{"compound": "m-HfO2(-111) chlorinated to 9.2 Cl per nm²", "system": "top Hf atom (originally bonded to 4 O and 3 Cl) carrying 1 OCH3 (the surface has 1 Cl fewer), cell area 1.31 nm²", "method": "r²SCAN+rVV10", "remark": "includes the strain of a crowded layer", "Bader partial charge on the hafnium atom [e]": 2.66, "sum of the Bader charges of the ligands [e]": -0.70, "displacement of the Hf atom away from the surface [Å]": -0.02, "length of the shortest bond between Hf and a surface atom [Å]": 2.01, "number of surface bonds retained by the Hf atom": 6}